Simulation summary

Compound & Space group & Functional & Mean plasma frequency [eV] \\
\hline
CrB-type SiSr & No. 63 & r2SCAN, from the Fermi surface & 2.27 \\
B$_{2}$CTi$_{2}$ & No. 166 & r2SCAN, from the Fermi surface & 3.83 \\
FeHf$_{6}$Sb$_{2}$ & No. 189 & r2SCAN, from the Fermi surface & 2.86 \\
BIr$_{3}$Ru & No. 156 & r2SCAN, from the Fermi surface & 6.92 \\
NSnZr$_{2}$ & No. 194 & r2SCAN+rVV10, from the Fermi surface & 5.34 \\
CaP$_{2}$Pa & No. 227 & r2SCAN, from the Fermi surface & 2.06 \\
NiP & No. 61 & r2SCAN+rVV10, from the Fermi surface & 2.59 \\
Co3PtN & Pm-3m & r2SCAN, from the Fermi surface & 3.58 \\
Mo$_{2}$Se$_{2}$Ta$_{3}$ & No. 139 & r2SCAN, from the Fermi surface & 3.75 \\
Ca$_{4}$IrN$_{3}$ & No. 11 & r2SCAN+rVV10, from the Fermi surface & 3.47 \\
Tl$_{5}$Y$_{3}$ & No. 63 & r2SCAN+rVV10, from the Fermi surface & 3.16 \\
Nb$_{5}$Sb$_{4}$ & No. 87 & r2SCAN, from the Fermi surface & 2.68 \\
PbSr & No. 63 & r2SCAN+rVV10, from the Fermi surface & 2.91 \\
NiPd$_{2}$Te$_{6}$ & No. 164 & r2SCAN+rVV10, from the Fermi surface & 4.79 \\
BaPtSi & No. 198 & r2SCAN, from the Fermi surface & 2.48 \\
Ir$_{2}$Li$_{5}$PdPt$_{2}$ & No. 187 & r2SCAN+rVV10, from the Fermi surface & 6.67 \\
Hf$_{2}$In$_{5}$ & No. 127 & r2SCAN+rVV10, from the Fermi surface & 3.40 \\
Ga$_{4}$Ti$_{2}$Y & No. 139 & r2SCAN+rVV10, from the Fermi surface & 2.72 \\
L10 PdZn & No. 123 & r2SCAN+rVV10, from the Fermi surface & 7.47 \\
CrB-type SrGe & Cmcm & r2SCAN, from the Fermi surface & 2.56 \\
ZrCuGa2 & P4/mmm & r2SCAN, from the Fermi surface & 5.04 \\
CsPbPd$_{5}$S$_{2}$ & No. 123 & PBEsol, from the Fermi surface & 2.77 \\
BaCoP$_{2}$ & No. 63 & r2SCAN, from the Fermi surface & 0.59 \\
Ga$_{3}$RuY & No. 221 & r2SCAN, from the Fermi surface & 3.45 \\
Ru3Rh3Ge8 & C2 & r2SCAN, from the Fermi surface & 2.01 \\
Be$_{3}$IrPt & No. 107 & r2SCAN+rVV10, from the Fermi surface & 5.41 \\
Ir$_{2}$Lu$_{5}$ & No. 15 & r2SCAN, from the Fermi surface & 1.78 \\
SrPdP & P-6m2 & r2SCAN, from the Fermi surface & 4.84 \\
Zr2PTe2 & P-3m1 & r2SCAN, from the Fermi surface & 3.53 \\
Ir$_{2}$KP$_{2}$ & No. 139 & r2SCAN, from the Fermi surface & 3.54 \\
IrLu$_{2}$Si$_{3}$ & No. 191 & r2SCAN+rVV10, from the Fermi surface & 3.77 \\
Ca$_{5}$Pt$_{3}$ & No. 140 & r2SCAN, from the Fermi surface & 2.67 \\